{"formula": "GeSi7", "sg": "Amm2, #38", "case": "-1% biaxial strain in the (100) plane", "xc": "LDA", "mean electron mass [m_e]": 0.26}
{"formula": "In4SiO8", "sg": "C2/m, #12", "xc": "SCAN", "mean electron mass [m_e]": 0.25}
{"formula": "GaInO3", "sg": "R32, #155", "case": "-0.75% biaxial strain in the (0001) plane", "xc": "GGA-PBE", "mean electron mass [m_e]": 0.17}
{"formula": "Sr2SeSO6", "sg": "Pm", "xc": "GGA-PBE", "mean electron mass [m_e]": 0.81}
{"formula": "Sn3SrO4", "sg": "Cm, #8", "xc": "rev-vdW-DF2", "mean electron mass [m_e]": 0.91}
{"formula": "Sn2BaCaO6", "sg": "P4/mmm, #123", "xc": "vdW-DF-C09", "mean electron mass [m_e]": 0.17}
{"formula": "Ge8SSe4Te3", "sg": "Pm", "xc": "LDA", "mean electron mass [m_e]": 0.24}
{"formula": "ZrHfBaCaO6", "sg": "Pm, #6", "case": "+1% uniaxial strain along [100]", "xc": "r²SCAN", "mean electron mass [m_e]": 0.68}
{"formula": "LiCaBi", "sg": "F-43m", "xc": "LDA", "mean electron mass [m_e]": 0.49}
{"formula": "PbSc2S4", "sg": "Pnma, #62", "case": "+1.2% biaxial strain in the (001) plane", "xc": "GGA-PBEsol", "mean electron mass [m_e]": 0.64}
{"formula": "Cs3HI2", "sg": "P4/mmm", "xc": "r2SCAN+D3(BJ)", "mean electron mass [m_e]": 0.80}
{"formula": "cubic K2SiF6", "sg": "Fm-3m", "xc": "GGA-PBEsol", "mean electron mass [m_e]": 0.57}
{"formula": "Zr3HfS8", "sg": "P-4m2, #115", "xc": "vdW-DF", "mean electron mass [m_e]": 0.23}
{"formula": "CdSn2GeO4", "sg": "Cm", "case": "at 2 GPa", "xc": "rev-vdW-DF2", "mean electron mass [m_e]": 0.88}
{"formula": "21R-SiC", "sg": "R3m", "case": "+1.5% uniaxial strain along [0001]", "xc": "GGA-PBE", "mean electron mass [m_e]": 0.52, "experiment": "unstrained SiC (alpha, wurtzite, P63mc): electron mass 0.6 m_e (300 K)"}
{"formula": "CaZn3O4", "sg": "R3m", "case": "-3.6% uniaxial strain along [11-20]", "xc": "GGA-PBE", "mean electron mass [m_e]": 0.26}
{"formula": "Zn4CdMgO6", "sg": "Cm, #8", "case": "-1.6% uniaxial strain along [010]", "xc": "PBE+D3(BJ)", "mean electron mass [m_e]": 0.15}
{"formula": "InSc2YN4", "sg": "R3m, #160", "xc": "GGA-PBEsol", "mean electron mass [m_e]": 0.40}
{"formula": "Ca2OF2", "sg": "Cmmm, #65", "xc": "LDA", "mean electron mass [m_e]": 0.60}
{"formula": "GaIn3O6", "sg": "R3, #146", "xc": "GGA-PBEsol", "mean electron mass [m_e]": 0.17}
{"formula": "ScGaIn2N4", "sg": "Pm, #6", "xc": "r²SCAN", "mean electron mass [m_e]": 0.19}
{"formula": "BaCdMoWO8", "sg": "I-4", "xc": "GGA-PBE", "mean electron mass [m_e]": 0.90}
{"formula": "Pb6SSe3Te2", "sg": "Pm, #6", "case": "+3% uniaxial strain along [001]", "xc": "LAK", "remark": "doubtful", "mean electron mass [m_e]": 0.18}
{"formula": "AlInSc2N4", "sg": "Pmmm, #47", "case": "+1.5% biaxial strain in the (001) plane", "xc": "GGA-PBE", "mean electron mass [m_e]": 0.26}
{"formula": "Ge5SiN8", "sg": "F-43m, #216", "case": "+1.5% uniaxial strain along [001], other dimensions held", "xc": "LDA", "mean electron mass [m_e]": 0.37}
{"formula": "HfAl2PbO6", "sg": "P4/mmm, #123", "xc": "MS2", "mean electron mass [m_e]": 0.49}
{"formula": "CeOS", "sg": "F-43m, #216", "xc": "GGA-PBEsol", "remark": "doubtful", "mean electron mass [m_e]": 3.31}
{"formula": "TiHfLaKO6", "sg": "F-43m, #216", "case": "at 4 GPa", "xc": "GGA-PBEsol", "mean electron mass [m_e]": 0.58}
{"formula": "LuMgKH6", "sg": "P3m1, #156", "xc": "r²SCAN", "mean electron mass [m_e]": 0.50}
{"formula": "Mo2W2SSe7", "sg": "Pm, #6", "case": "+4.5% biaxial strain in the (001) plane, other dimensions held", "xc": "PBE+D3(BJ)", "mean electron mass [m_e]": 0.55}
{"formula": "GaScGeSiO7", "sg": "P1, #1", "case": "-3% biaxial strain in the (001) plane", "xc": "optB88-vdW", "mean electron mass [m_e]": 0.48}
{"formula": "Zn3BeS4", "sg": "P3m1, #156", "xc": "GGA-PBE", "mean electron mass [m_e]": 0.21}